Calculated properties

crystal; symmetry; theory; result
K-Th-Pt compound KThPt₂; No. 59; r2SCAN; "calculated density 10.19 g/cm³; atomisation energy per atom 5.37 eV per atom; D(EF) 0.387 per eV per atom"
CsIF₆; No. 148; vdW-DF-cx; "calculated density 3.93 g/cm³; energy above the convex hull of competing phases -35 meV atom⁻¹"
thallium bismuth oxide (TlBiO₂); No. 15; r2SCAN+rVV10; "calculated density 9.05 g/cm³; energy above the convex hull of competing phases 31 meV atom⁻¹; atomisation energy per atom 3.73 eV per atom"
spinel CdAl₂O₄; -; r2SCAN; "calculated density 5.21 g/cm³; energy above the convex hull of competing phases 28 meV atom⁻¹; atomisation energy per atom 5.50 eV per atom"